Calculated properties

Si: the Si(001) surface with 1 Cl, 1 Ge and 3 H added, structure da547d
functional: PBEsol
energy difference ΔE with respect to the starting configuration: -0.63 eV